CdSeS [P2₁3], (100) facet
functional: r²SCAN+rVV10
surface energy: 0.45 J/m²

Al₂HgGeAs₄ [I4̄2m]
functional: DFT (r2SCAN)
volume: 24.0 Å³ per atom

SrLiSb [Pnma]
functional: r²SCAN+rVV10
net magnetic moment: 0.00 μB per atom

TiAlCaN₃ [P2₁]
functional: hybrid DFT (HSE06)
formation energy: -1.47 eV per atom

α-Ta₅Si₃ [I4/mcm], (102) facet
functional: DFT (r2SCAN)
surface energy: 2.69 J/m²

MgTi(BO3)2 [R-3], (10-14) surface
functional: DFT (r2SCAN)
surface energy: 0.95 J/m²

Rb₂ErSeO₃F₃ [R3m]
functional: r²SCAN+rVV10
bulk modulus: 47 GPa

Mg2SnGeSb4 [I-4]
functional: DFT (r2SCAN)
formation energy: -0.17 eV per atom